DFT results

Calculations on CuAuS4Cl2 (C2) with HSE06+D3 yield an energy of mixing from AuS2Cl and CuS2Cl in the C2221 structure of 1.416 meV/atom.